Simulation summary

crystal & case & method & remark & result \\
\hline
MgO & substitutional Nb on the Mg site, net spin 0 μB at charge +3 and 1 μB at charge +2 & r²SCAN & such values missed their lab check & ΔE$_{rel}$ at q = +3, initial geometry q = +2 1.19 eV; dimensionless Huang–Rhys coupling constant S for the defect relaxing in charge state +3 from its charge +2 geometry 15; effective phonon energy ħΩ in charge state +3, along the +3/+2 configuration coordinate 77 meV; ΔE$_{rel}$ at q = +2, initial geometry q = +3 1.21 eV; dimensionless Huang–Rhys coupling constant S for the defect relaxing in charge state +2 from its charge +3 geometry 15; effective phonon energy ħΩ in charge state +2, along the +3/+2 configuration coordinate 75 meV \\
β-ZrF4(-111) & reaction Zr* + 4 F* + SiH4(g) → Zr vacancy + ZrHF3(g) + SiH3F(g) at a top Zr atom (originally bonded to 6 F), 1.80 nm² cell & r²SCAN+rVV10 & this method missed its lab check on which materials etch & ΔE$_{overall}$ per atom removed 3.84 eV \\